Calculated properties

We ran r2SCAN with HSE06 band edges on a W vacancy defect in Aurivillius-phase Bi₂W₂O₉ in Pbcn and found that its transition level above valence band (-1/-2) is 1.55 eV, its transition level below conduction band (-1/-2) is 2.01 eV, its transition level above valence band (-2/-3) is 2.10 eV and its transition level below conduction band (-2/-3) is 1.47 eV.
When the (10-1) surface of AgAsSe in P21 (ending in Ag over AsSe) is calculated with r2SCAN, the surface energy is 0.10 J/m2.
When a Ba vacancy defect in α-BaCu₂Se₂ (at the chemical potential limit most favorable to the defect) is calculated with r2SCAN with HSE06 band edges, the formation energy with Fermi level at valence band top (charge 0) is 1.19 eV, the formation energy with Fermi level at valence band top (charge -1) is 1.21 eV and the formation energy with Fermi level at valence band top (charge -2) is 1.31 eV.
When F on S's site in CdGa4P4S in R3m is calculated with r2SCAN with HSE06 band edges (remark: further charges may be stable), the emission width at 300 K (electron capture at charge 0) is 0.36 eV.
We ran r2SCAN+U on the (100) surface of BiCoO(AsO4) in P-1 (ending in BiO over O) and found that its tensile surface stress averaged over directions is 0.2 N/m.
We ran r2SCAN on a (0 0 1) slab of Ca₃Cu₂O₅ in Immm (top layer O, then Ca, from the bulk band edges) and found that its ionization energy is 3.55 eV.
When a configurationally random alloy of Ti₀.₇₅Zr₀.₂₅O₂ in Pbca is calculated with HSE06, the gaps to the conduction edge at other points (near k = (0.32, 0.04, 0)) is 4.28 eV.
We ran HSE06 on the vacancy–F complex (Vac(Ca)–Fᵢ) in fluorite CaF₂ (remark: v_Ca–F_i(-3) may not be converged) and found that its binding energy (positive if they attract) (Fermi level at mid-gap) is -0.78 eV and its binding energy (positive if they attract) (Fermi level at the conduction band's bottom) is -0.78 eV.
When Li on Ca's site in Na2CaZrSi2O7F2 in P21/c is calculated with DD-RSH-CAM (remark: further charges may be stable), the transition level above valence band (0/-1) is 3.22 eV and the transition level below conduction band (0/-1) is 6.26 eV.
We ran r2SCAN on CuMoO4-III in P-1 and found that its energy above hull is 0.0 meV/atom, its cohesive energy is 5.13 eV/atom and its density is 5.56 g/cm³.
We ran r2SCAN on a (1 1 1) slab of Li₂PtSb in F4̄3m (top layer Li, then Pt) and found that its work function is 2.94 eV.
We ran r2SCAN on a configurationally random alloy of Cr₂Ga₀.₂₅Al₀.₇₅C in P6₃/mmc and found that its mixing energy is 2.9 meV/atom, its interaction parameter is 0.061 eV per shared site, its net spin moment is 0.00 μB/atom, its density is 5.66 g/cm³ and its volume above Vegard's law is -1.2 %.
We ran r2SCAN+rVV10 with HSE06 band edges on a N-for-S substitution in BiIn₂GaS₆ in P2₁/m (Wyckoff 2e, fractional coordinates (0.46, 0.25, 0.73), defect formation energy minimized over allowed chemical potentials) (remark: further charges may be stable) and found that its formation energy with Fermi level in mid gap is 2.45 eV.
When a neutral In vacancy defect in hexagonal GdInO₃ (indium-rich environment) is calculated with r2SCAN, the unrelaxed formation energy is 9.54 eV and the change of net moment is -1 μB.
When a gallium–oxygen divacancy (Vac(Ga)–Vac(O)) in InGaZnO₄ in P2/m (ordered arrangement of the alloy atoms) is calculated with r2SCAN (remark: the host may rearrange around v_Ga–v_O(+2); a lower state of v_Ga–v_O(+2) may be missing), the transition level above valence band (+2/0) is -0.16 eV.
We ran r2SCAN on a pair of Co_Mo and Mo_Co antisite defects in MoCoB in Pnma (charge: 0) and found that its energy to exchange two nearby atoms is 3.13 eV.